elementary step Al(N(CH3)2)3* + ZrBr4* → Al(N(CH3)2)3Br* + ZrBr3* over the Al-terminated D023 ZrAl3(110) slab by optB88-vdW//rev-vdW-DF2 (remark: the same calculation in rev-vdW-DF2 missed its lab check) -> activation energy Ea (reference: reactants adsorbed separately) 1.28 eV
reaction H2* + Cl* → HCl* + H* on Si-terminated CoSi2(111) precovered with 9.9 Cl per nm², slab cell with a surface area of 1.12 nm² by RPBE//rev-vdW-DF2 (remark: the surface itself rearranges; the layer rearranges into a lower form than its reference; the layer has a lower arrangement that the search missed; the barrier may be too high, as the path starts above the reactants' lowest state; may include a further rebuilding of the surface) -> activation energy Ea (reference: reactants adsorbed separately) 2.46 eV, Ea,rev (from separately adsorbed products) 2.97 eV
*MoBr4 + *H → *MoBr3 + *HBr on tetragonal MoSi2(112), Si-terminated, with 7.3 H/nm² preadsorbed, slab cell with a surface area of 1.24 nm² by rev-vdW-DF2 (remark: this method missed its lab check on clean surfaces' barriers; the surface itself rearranges; the layer rearranges into a higher form than its reference, and a lower one may exist; only an estimate, as no saddle converged) -> activation energy Ea (reference: reactants adsorbed separately) 1.90 eV
reaction Ir(CH2CHCHCH2)(Cp)* + O* → Ir(Cp)* + CH2CHCHCH2O* on Ir(211) precovered with 7.7 O per nm², slab cell with a surface area of 1.82 nm² by optB88-vdW//rev-vdW-DF2 (remark: the same calculation in rev-vdW-DF2 missed its lab check on clean surfaces' barriers; the barrier may be too high, as the path starts above the reactants' lowest state; the barrier may be too low, as DFT didn't follow the whole path; DFT didn't follow the whole path) -> activation energy Ea (reference: reactants adsorbed separately) 1.75 eV
CHCHCHCCHCH + O → CHCHCCHCCH + OH reaction with all species adsorbed on Rh(100) by RPBE//rev-vdW-DF2 -> activation energy Ea (reference: reactants adsorbed separately) 1.65 eV
reaction Ru(C2H5)Cp(CO)2* + O* → Ru(C2H5)(CO)2* + cyclo[CH(O)CHCHCHCH]* on Ru(0001) precovered with 7.5 O per nm², slab cell with a surface area of 1.59 nm² by r2SCAN+rVV10//rev-vdW-DF2 (remark: the same calculation in rev-vdW-DF2 missed its lab check on clean surfaces' barriers; an adsorbed state may be short-lived; the barrier may be far too high, as the path may not begin at the reactant's lowest pose; the barrier may be too low, as DFT didn't follow the whole path; DFT didn't follow the whole path) -> activation energy Ea (reference: reactants adsorbed separately) 3.09 eV
AlH2* + NiCl2* → AlH2Cl* + NiCl* step on the (100) surface of NiAl with Al termination by optB88-vdW//rev-vdW-DF2 (remark: the same calculation in rev-vdW-DF2 missed its lab check) -> activation energy Ea (reference: reactants adsorbed separately) 0.46 eV
surface reaction between Al(CH3)3F* and WF5* giving Al(CH3)2F* and W(CH3)F5* on tungsten (110) by rev-vdW-DF2 (remark: this method missed its lab check; a pose with a barely broken bond is lower; a lower path, on which other bonds change too, may exist; the path's real top is probably higher; a lower minimum lies just before the saddle; only an estimate, as no saddle converged; further bonds break past the saddle) -> activation energy Ea (reference: reactants adsorbed separately) 0.72 eV
the reaction Hf(CH3)2* + H* → Hf(CH3)* + CH4* on Si-terminated HfSi(210) (axes b < c < a) by RPBE//rev-vdW-DF2 (remark: the saddle is only one stage's, and another may be higher; a lower minimum lies just before the saddle; DFT didn't follow the whole path) -> activation energy Ea (reference: reactants adsorbed separately) 0.94 eV
reaction Pt(MeCp)* + O* → Pt* + cyclo[C(CH3)(O)CHCHCHCH]* on Pt(111) by rev-vdW-DF2 (remark: this method missed its lab check; the saddle is only one stage's, and another may be higher; the barrier may be too low, as DFT didn't follow the whole path; DFT didn't follow the whole path) -> activation energy Ea (reference: reactants adsorbed separately) 1.37 eV